* the aqueous equilibrium [CeCl(H2O)7]²⁺ ⇌ [CeCl(OH)(H2O)6]⁺ + H⁺: ωB97M-V/SMD//B3LYP-D4 with 12 explicit outer waters (remark: this method missed its lab check; the method's mean absolute error on like measurements is 1.6 log units) acid dissociation exponent at 25 °C 10.5, standard Gibbs free energy of reaction at 25 °C 60.0 kJ mol⁻¹
* ionization of [CrO2(OH)2] in water to its conjugate base [CrO3(OH)]⁻ and H⁺: PBE0-D3(BJ)/SMD//B3LYP-D4 with 12 explicit outer waters (remark: the same calculation in ωB97M-V/SMD missed its lab check; the method's mean absolute error on like measurements is 2.2 log units; a species often fell apart among outer waters) acid dissociation exponent at 25 °C -3.6